Compound  Symmetry  System  Theory  Workfunction [eV]
Li6Nb2O7  P-1  (212) surface, ending in Li over LiNbO  DFT (r2SCAN)  2.12
SrPd$_2$Bi$_2$(001) surface  P2$_1$/m  outermost layer Sr, subsurface Bi  r2SCAN+rVV10  2.50
Ni$_7$Pt(111) surface  Fm$\bar{3}$m  outermost layer Ni$_3$Pt, subsurface 4 Ni  DFT (r2SCAN)  4.95
ErPdZn  P-62m  (11-21) surface, ending in 2 Pd over 2 Er  DFT (r2SCAN)  3.48
LaMn$_4$Al$_8$(101) surface  I4/mmm  outermost layer Al, subsurface Al and Mn$_2$Al$_2$  DFT (r2SCAN)  4.40
YMn₈Fe₄(001) slab  Cm  terminated by 2 Mn, with 2 Mn and 2 Fe beneath  DFT (r2SCAN)  3.70
Ba$_2$Ir$_3$PdSb$_4$(100) surface  P$\bar{4}$m2  outermost layer BaIr$_2$Sb$_2$, subsurface BaIrPdSb$_2$  DFT (r2SCAN)  3.70
Cr$_2$GeC MAX phase(10$\bar{1}$0) surface  P6$_3$/mmc  outermost layer Ge (out of Cr$_2$Ge), subsurface 2 Cr (out of Cr$_2$Ge) and 2 C  DFT (r2SCAN)  4.36